Within r²SCAN, interstitial Bi in amorphous Ni₅₅W₄₅ (initially placed in the largest voids and relaxed, averaged over sites) (remark: a learned potential made the glass) is found to have a Bader charge of Bi (at the easiest hop's saddle) of 0.07 e, a Bader volume of Bi (at the easiest hop's saddle) of 18.8 Å³, a magnetic moment of Bi (at the easiest hop's saddle) of 0 μB and a distance from Bi to its nearest atom (at the easiest hop's saddle) of 2.43 Å. Within r²SCAN, interstitial Bi in amorphous Ti₃₅Al₁₅N₅₀ (initially placed in the largest voids and relaxed, averaged over sites) (remark: a learned potential made the glass) is found to have a Bader charge of Bi (at rest) of -0.83 e, a Bader volume of Bi (at rest) of 32.5 Å³, a magnetic moment of Bi (at rest) of 0 μB and a distance from Bi to its nearest atom (at rest) of 2.59 Å. Within r²SCAN, Bi on N's site in Nb2N (P-31m) (the lowest of the inequivalent sites) is found to have a Bader charge of Bi of -0.96 e, a magnetic moment of Bi of 0 μB, a relaxation volume of 28.1 Å³, a shortest Bi-Nb distance of 2.58 Å and a shortest Bi-N distance of 3.00 Å. Bi(Cu) in tetragonal CuAl₂ (I4/mcm, no. 140) was studied in r²SCAN, where its Bader charge of Bi equals -1.35 e, its magnetic moment of Bi equals 0 μB, its relaxation volume equals 28.7 Å³, its shortest Bi-Cu distance equals 2.54 Å and its shortest Bi-Al distance equals 2.86 Å. Within r²SCAN, Bi migration by the vacancy mechanism in V2N (P-31m) (on V's site, paired with a vacancy of V) is found to have a Bader charge of Bi (at the transition state) of -0.83 e, a magnetic moment of Bi (at the transition state) of 0.02 μB, a relaxation volume (at the transition state) of 11.6 Å³, a shortest Bi-N distance (at the transition state) of 2.49 Å and a shortest Bi-V distance (at the transition state) of 2.66 Å.